r2SCAN+rVV10 predicts that isolated titanium atom on a free-standing hexagonal BN monolayer with a quadruple vacancy, formed by removing one B atom and the three atoms bonded to it (where it lands) (remark: this method missed its lab check) has an atom-to-midplane distance of the sheet of 0.44 angstrom.